Calculated properties

Y2CI2 (R-3m)
functional: r²SCAN+rVV10
calculated density: 5.47 g/cc
energy above the convex hull of competing phases: -7 meV per atom
atomisation energy per atom: 5.07 eV/atom

NiMnSc2O6 (R3)
functional: r²SCAN+U
net spin moment: 0.10 Bohr magnetons per atom

LiAgI2 (I-42d)
functional: DD-RSH-CAM with spin-orbit coupling
theoretical VBM–CBM gap: 4.76 eV

CuSi2P3 (Imm2)
functional: HSE06+D3
theoretical VBM–CBM gap: 0.21 eV

ReO2I2 (I4/mmm)
functional: PBEsol with the coupling to phonons
Sommerfeld coefficient: 18.78 mJ/(mol K²)

Pt5ZnP (P4/mmm)
functional: r2SCAN
formation energy: -0.47 eV/atom

K2Cd2PbAs (P4mm)
functional: phonons alone in r²SCAN, at 300 K
electron mean free path λ at 300 K (r2SCAN): 13.5 nm

Ga2Te11(NH2)2 (P1)
functional: HSE06+D3
theoretical lowest direct bandgap: 1.44 eV
calculated density: 5.75 g/cc
energy above the convex hull of competing phases: 32 meV per atom

Zr2CuSb3 (P-4m2)
functional: phonons alone in PBEsol, at 300 K
electron λ_mfp(300 K): 5.2 nm

GaAlI2Br2 (Fmm2)
functional: HSE06
theoretical lowest direct bandgap: 4.26 eV

Cs2BaCeO4 (C2/m)
functional: DD-r²SCANH with spin-orbit coupling
E_g^dir − E_g (DD-r2SCANH): 0.13 eV

Ac2Th2O6Te (P4/nmm)
functional: r2SCAN
smallest splitting between the lowest and next conduction bands near the conduction band minimum: 0.04 eV
minimum splitting between the top two valence bands near the VBM: 0.00 eV
energy separation between the CBM and the opposite-spin conduction band edge: 0.00 eV
absolute VBM offset between spin channels: 0.00 eV